{"compound": "SiTe (silicon monotelluride)", "space_group": "Cmc2_1", "system": "-3% biaxial strain in the (010) plane, other dimensions held", "method": "rev-vdW-DF2", "remark": "without LO-TO splitting", "top optical phonon [cm-1]": 524}